Formula; Space group; System; Theory; Calculated band gap [eV]
Ga₃CdSc₂; P3m1, trigonal; -; r2SCAN+SOC; 0.00
Sn2PbSi; I-42d; +2% uniaxial strain along [110]; PBEsol; 0.00
PTeS₂; P1, triclinic; -; rVV10; 0.80
Al₂Se₅; I4/m, tetragonal; -; r²SCAN; 1.90
Cl; P21/c; at 3 GPa; rVV10; 1.78
ZnInAlSe2S2; C2; -; DD-RSH-CAM; 3.23
NiWSe4; P2/c; -; r²SCAN; 0.00
AlGa₂NP₂; Imm2, orthorhombic; under 8 GPa; PBEsol; 0.44